First-principles data

crystal, space group, theory, remark, average band velocity magnitude at E_F [10⁵ m/s]
AsP, P2/m, PBEsol+D3(BJ), doubtful, 4.906
RhNi, I4₁/amd, HSEsol, -, 3.989
HfZr₂Ag, P4/mmm, r2SCAN+D3(BJ)-ATM, doubtful, 2.655
CaLaYAg, P4mm, HSE, doubtful, 2.957
BaSrPtZn, R3m, GGA-PBEsol, doubtful, 3.077
SrCaRhGa, R3m, r²SCAN, doubtful, 4.135
Np, P4/nmm, r²SCAN, doubtful, 2.333
Fe2GeSi, P4/mmm, mTASK, doubtful, 3.760
L12 AgCu₃, -, rev-vdW-DF2, doubtful, 8.598
Mg₃Ga, P-6m2, HSE, doubtful, 9.913
Mg2InN, R-3m, GGA-PBEsol, doubtful, 5.549
BaBi₃, Pm-3m, TASK, doubtful, 7.374